Calculated properties

When tetragonal Ra3SiO5 (space group I4/mcm) is calculated with r2SCAN, the ΔE_f is -3.02 eV atom⁻¹.